Simulation summary

formula, symmetry, case, functional, remark, result
zinc indium gallium oxide (ZnInGaO4), R3m, iridium incorporated on the gallium sublattice (Ir_Ga), r2SCAN with HSE06 band edges, such peaks were too low in GaN, "free-to-bound emission peak (radiative electron capture, initial q = +2) 1.33 eV"
interstitial H2O (molecular or as 2 OH) in a-In-Ga-Zn-O with In:Ga:Zn = 2:1:1, -, "at a site beside a void where it rests at charge 0 as two hydroxyls, with O bonded to Ga at 1.99 Å, In at 2.17 Å, In at 2.49 Å, and O bonded to In at 2.04 Å, In at 2.15 Å, Fermi level at the conduction band minimum, against water vapour", HSE06, "a learned potential made the glass; not checked against measurements, and a related check on crystals missed; without dispersion; one site in one model", defect formation energy E^f[X^q] for q = 0 -1.42 eV
GaAs, F-43m, "ordered alloy with Zn on 1 of 8 Ga sites, neutral Ga7ZnAs8 cell of symmetry F-43m, in tension along [111], other stresses relaxed", PBEsol, -, Cauchy stress at 1% tensile strain 1.03 GPa; Cauchy stress at 2.5% tensile strain 2.59 GPa; Cauchy stress at 5% tensile strain 5.13 GPa; Cauchy stress at 7.5% tensile strain 7.54 GPa; Cauchy stress at 10% tensile strain 9.75 GPa; Cauchy stress at 12.5% tensile strain 11.5 GPa
β-Si3N4, P63/m, "tantalum incorporated on the silicon sublattice (Ta_Si), charge 0, spin 1/2, about Cs symmetry, nucleus: N with 3 Si at 1.74 to 1.76 Å, 3.16 Å from the atom with the most spin", r2SCAN on HSE06 geometries, in a test radical the isotropic part was over 25% off the all-electron value, ¹⁴N Fermi contact hyperfine constant 11.6 MHz; axial part b of the ¹⁴N hyperfine interaction (A∥ = a_iso + 2b) 0.97 MHz
gaseous Ga(SH), -, name: (sulfanyl)gallium, r2SCAN-D4//ωB97X-D3(BJ), not checked against measurements, first vertical ionization energy 8.85 eV; first adiabatic ionization energy 8.84 eV; vertical first electron affinity 0.34 eV; adiabatic electron affinity (AEA) 0.42 eV; vertical detachment energy (VDE) of the anion 0.47 eV
a-SiO2 with OH coverage of 4.1 nm⁻², -, "Hf atom (in C5H5Hf; bonded to 5 C, and to 3 O of the surface) of the adsorbed product of the step O-H* + (O)2Hf(C5H5)(NMe2)* → (O)3Hf(C5H5)* + HNMe2 (earlier: HfCp(NMe2)3 binds at O-H and loses NMe2 as HNMe2, then the grafted group loses NMe2 as HNMe2 to another O-H), adsorbate coverage of 0.69 per nm²", r2SCAN ΔSCF on r2SCAN+rVV10 geometries, "not checked against measurements; one small patch, and a learned potential made the glass; the surface is metastable, as it has a lower form; the product may have lower forms; less sure for a transition metal in a compound", ΔBE(Hf 4f7/2) relative to Hf bonded to 3 N and 5 C in HfCp(NMe2)3(g) 2.30 eV; initial-state part of the Hf 4f7/2 shift (relative to Hf bonded to 3 N and 5 C in gaseous HfCp(NMe2)3) 2.47 eV; final-state (screening) part of the Hf 4f7/2 shift (relative to Hf bonded to 3 N and 5 C in gaseous HfCp(NMe2)3) -0.17 eV
Se + Nb system (two neutral atoms in free space), -, for the lowest-energy unrestricted determinant found, scalar-relativistic r2SCAN, -, net number of unpaired electrons at 1.3 Å 3; net number of unpaired electrons at 1.4 Å 3; net number of unpaired electrons at 1.5 Å 3; net number of unpaired electrons at 1.6 Å 3; net number of unpaired electrons at 1.8 Å 3; net number of unpaired electrons at 2 Å 3
an interstitial N2 molecule in amorphous In-Ga-Zn oxide (In:Ga:Zn = 10:1:1), -, "at a site beside a void where it rests at charge 0 as an N2 molecule, with N bonded to In at 2.61 Å, In at 2.63 Å, and N bonded to Zn at 2.23 Å, Fermi level at the conduction band minimum, against N2 gas", HSE06, a learned potential made the glass; not checked against measurements; without dispersion; one site in one model, defect formation energy E^f[X^q] for q = 0 1.55 eV
the gas-phase dissociative ionization e⁻ + InF3(py) → InF3 + pyridine⁺ + 2 e⁻, -, py: pyridine, B2GP-PLYP-D3(BJ)//ωB97X-D3(BJ), not checked against measurements, 0 K thermochemical limit for the reaction 10.80 eV
the reaction HCN* → CH* + N* on Si-terminated tetragonal MoSi2(112), -, -, rev-vdW-DF2, the surface itself rearranges, "r(C···N) of the scissile bond in the transition structure 2.15 Å; absolute value of the transition-state imaginary frequency, frozen slab 278 cm^-1; net adsorbate charge at the transition state from Bader analysis -2.74 e; ZPE difference between transition state and initial state -0.07 eV"
Al(CH2CHCH2)(CH3) on the Al/Ir-terminated (110) surface of IrAl, -, -, RPBE//rev-vdW-DF2, the same calculation in rev-vdW-DF2 missed its lab check, formation energy w.r.t. Al(s) + CH4(g) + H2(g) 2.66 eV
baddeleyite-type HfO2, -, "silicon–oxygen defect pair (Si_Hf–O_i), charge -1, spin 1/2, about C1 symmetry, nucleus: O with 1 O at 1.98 Å and 3 Hf at 2.14 to 2.16 Å, with the most spin", r2SCAN on HSE06 geometries, this charge is never the stable one, ¹⁷O CQ -5.57 MHz; Voronoi spin population of the atom 0.444 electrons
bare Ru(0001) surface, -, "I atom (bonded to 3 Ru of the surface) of reacted HI (split into I (on Ru) and H (on Ru)), adsorbate coverage of 0.99 per nm²", RPBE ΔSCF on r2SCAN+rVV10 geometries, "its lab check passed, but had no case like this; other products may be lower", "I 3d5/2 BE (vs. EF, one-point calibration to experiment) 619.99 eV"
formation of the ZnCl(PH3)⁺/Cl⁻ ion pair in electron collisions with free ZnCl2(PH3) molecules, -, -, PBE0-D3(BJ)//ωB97X-D3(BJ), not checked against measurements, 0 K thermochemical limit for the reaction 7.14 eV
process ReF2(g) + e⁻ → ReF(g) + F⁺(g) + 2e⁻, -, -, ωB97M-V//ωB97X-D3(BJ), not checked against measurements; a ground state's spin is unsure, 0 K thermochemical limit for the reaction 22.55 eV
zinc-blende Si0.5Ge0.5, -, "yttrium incorporated on the silicon sublattice (Y_Si), ordered compound, not a random alloy, M_tot(q = +1) = 0 μB, M_tot(q = 0) = 1 μB", HISS, "other motions may carry the capture; one vibration describes it poorly; from an extrapolated curve; such barriers missed their lab check, and real ones can be far lower", "ΔEb for e⁻ capture (Marcus), initial charge state +1 0.67 eV"
amorphous In-Zn-O with In:Zn = 5:1, -, "In atom (bonded to 5 O; 3.23 Å from the defect) at an O vacancy holding two H (charge +2; as one H on metal and a hydroxyl; the missing O was bonded to 3 In; nearest metals In at 2.1 Å, In at 2.1 Å, In at 2.3 Å, In at 3.4 Å and In at 3.6 Å)", HSE06 on r2SCAN geometries, "such values missed their lab check, which had only other elements; a learned potential made the glass; includes a lasting rearrangement of the glass", ¹¹⁵In quadrupolar coupling constant C_Q 161 MHz
ordered Hf0.5Zr0.5O2, Pc, "aluminum–fluorine defect pair (Al_Hf–F_O), polar orthorhombic phase, Hf and Zr in alternate (001) planes, charge 0, on the O site with 2 Hf at 2.04 to 2.13 Å and 1 Zr at 2.17 Å, atom: Hf with 6 O at 2.01 to 2.25 Å and 1 F at 2.39 Å, 2.4 Å from the defect", r2SCAN, -, ground-state Bader charge of Hf 2.65 e; change in Hf Bader charge relative to the perfect crystal -0.01 e
reaction Ru(Me-amd)2* → Ru(CH3NC(CH3)NCH2)(Me-amd)* + H* on Ru/Si-terminated CsCl-type RuSi(110), -, "Me-amd: N,N'-dimethylacetamidinate", optB88-vdW//rev-vdW-DF2, "the same calculation in rev-vdW-DF2 missed its lab check; the barrier may be far too high, as the path may not begin at the reactant's lowest pose", barrier height from the adsorbed reactant to the transition state 1.46 eV
"hydroxylated ZrO2(-111) in the monoclinic phase, with 4.5 bridging OH/nm²", -, "reaction [C5H13O2Si]* + HfCl4 → Cl* + [C5H13O2Si]HfCl3* at a full inhibitor layer of trimethoxy(propyl)silane (bound by Si(nPr)(OMe)3 + H* → SiC5H13O2* + CH4O; 2.3 per nm²), surface cell area 1.33 nm²", r2SCAN+rVV10, "not checked against measurements; from a constrained structure, not a true saddle; the constraint may raise the top", ΔE‡ relative to the separated reactants 0.69 eV; surface reaction barrier starting from the adsorbed state 1.11 eV
dissociative electron attachment to gas-phase InH2(NH2) yielding InH(NH2)⁻ + H, -, -, ωB97M-V//ωB97X-D3(BJ), not checked against measurements; a structure keeps a stray imaginary mode, 0 K thermochemical limit for the reaction 1.57 eV
reaction SiHN(C(CH3)(NCH3))(CH3)* → SiN(C(CH3)(NCH3))(CH3)* + H* on Sc/Si-terminated ScSi(010) (axes c < a < b), -, -, RPBE//rev-vdW-DF2, the program warned about an electronic state, barrier height from the adsorbed reactant to the transition state 0.44 eV
gaseous Hacac, -, name: acetylacetone (enol), r2SCAN-D4//ωB97X-D3(BJ), this method's mean absolute error is over its lab check's limit, first vertical ionization energy 8.94 eV
Cl-Ge(100)(2×1) with one Ge-Cl bond on each dimer atom, -, "recoil ejection of GeCl from the surface, COM kick to GeCl along the outward normal, E_recoil = 6.496 eV, 3 Ge-Ge bonds to slab, group's Ge at depth 2.03 Å from topmost atom, A_cell = 1.28 nm², T = 0 K, one run", r2SCAN molecular dynamics, -, spin magnetic moment within the atom-centered spheres of the GeCl at 168.67 fs into the trajectory 0.00 μB; spin magnetic moment within the atom-centered spheres of the GeCl at 213.33 fs into the trajectory 0.25 μB
non-crystalline In–Ga–Zn oxide with [In]:[Ga]:[Zn] = 1:3:2, -, "Zn atom (bonded to 2 O and 1 H; to 3 O without the defect; 1.51 Å from the defect) at an O vacancy holding one H (charge -1; as H on metal; the missing O was bonded to 1 In, 1 Ga and 1 Zn; nearest metals Zn at 1.5 Å, Ga at 1.6 Å, In at 2.4 Å, Ga at 3.1 Å and Zn at 3.3 Å)", r2SCAN, "not checked against measurements; a learned potential made the glass; the structure isn't a minimum in HSE06; metals trap two of the electrons, and in HSE06 such forms are almost never as stable as charge +1; without the cell's charged background, about 0.2 eV higher per unit of positive charge; with the core hole its sign may differ", "Zn 1s binding energy shift in the initial-state approximation, relative to the Zn mean in the pristine film 1.03 eV; initial-state Zn 1s core-level binding energy shift relative to the same atom in the defect-free structure 0.37 eV"
C_S defect in a free-standing 2H-MoS2 monolayer, -, -, HSE06, -, thermodynamically stable charge state with the Fermi level at mid-gap 0.00 e; most positive stable charge state 0.00 e; minimum stable charge state -1 e
an adlayer of MoCp on Mo(111), -, 1.2 nm² cell, rev-vdW-DF2, -, "Φ(θ = 0.8 nm⁻²) 3.96 eV; q_Bader per adsorbate (average, 0.8 nm⁻²) -0.09 e; Φ(θ = 1.7 nm⁻²) 3.80 eV; q_Bader per adsorbate (average, 1.7 nm⁻²) -0.14 e; Φ(θ = 2.5 nm⁻²) 3.63 eV; q_Bader per adsorbate (average, 2.5 nm⁻²) -0.38 e"
single Pd atom adsorbed on the bare Ta-terminated θ-TaN(0001) surface, -, -, rev-vdW-DF2, -, "shortest distance to an Ta atom at the most stable adsorption site 2.61 Å; adatom z coordinate at its ground-state site, with the clean surface's topmost atom at z = 0 1.98 Å; Bader charge in the most favourable adsorption site -0.70 e; adatom local spin magnetic moment, magnitude, by Hirshfeld analysis at the energetically most favorable site 0.00 μB"
polar o-HfO2 with 6.25% of the cations replaced by Sr and 3.12% of the O sites left vacant as compensation, -, "(111) film, biaxial strain ε = -2%, one quasi-random cation arrangement in a Hf30Sr2O62 cell", PBEsol, not checked against measurements, a-axis length 5.216 Å; cell length b 4.997 Å; cell parameter c 5.073 Å
Si-substituted perovskite CaTiO3 (1 Si on Ti sites per 8 formula units), -, "P-1 symmetry, under stress-free conditions", r2SCAN+rVV10, not checked against measurements, average Ca bond length 2.473 Å; shortest bond distance involving calcium 2.315 Å; effective coordination number (ECoN) of Ca 8; maximum Ca displacement from the ideal position 0.23 Å; average Ti bond length 1.946 Å; shortest bond distance involving titanium 1.921 Å
amorphous Al2O3 with 7.2×10¹⁴ OH/cm², -, "reaction Ru(tmm)(CO)3 → Ru(tmm)(CO)2* + CO (Ru(tmm)(CO)3 = tricarbonyl(trimethylenemethane)ruthenium) at a full inhibitor layer of ethanol (bound by EtOH + OH* → C2H5O* + H2O; 5.4 per nm²), 1.11 nm² periodic slab, gas held at 10 Pa", transition-state theory on HSE06-D3(BJ)//r2SCAN+rVV10, "not checked against measurements; from a constrained structure, not a true saddle; one patch of a glass that a learned potential made; the final products' energy is unknown; the slab has a lower form; with estimated vibrations", "common logarithm of the net per-site reaction rate in s⁻¹ at 150 °C, competition from other reactions ignored -51.6; common logarithm of the net per-site reaction rate in s⁻¹ at 250 °C, competition from other reactions ignored -41.8; common logarithm of the net per-site reaction rate in s⁻¹ at 350 °C, competition from other reactions ignored -35.1"
amorphous Na2Si2O5 network, -, "reaction Si-O + H2O → Si-OH + H-O of one molecule with one Si-O bond, at one 1.63 Å bond picked as typical, with the attacked Si bonded to 4 O, and the leaving O to 2 Si and 1 Na at angles of 117° and 122° to the bond, with the molecule beside it, before it reacts", r2SCAN+rVV10, a learned potential made the glass; other bonds change too, Bader effective charge of the Si being attacked 3.26 e; AIM charge on the departing oxygen atom -1.65 e; Bader charge on the O atom of the molecule -1.31 e; Bader charge on the transferred H atom 0.65 e